{"compound": "ordered GeSe0.75S0.25", "space_group": "P-1, No. 2", "system": "hydrogen interstitial, ordered alloy", "method": "DD-RSH-CAM", "d_NN(H–Ge) at q = +1 [angstrom]": 1.51, "d_NN(H–Ge) at q = -1 [angstrom]": 1.75}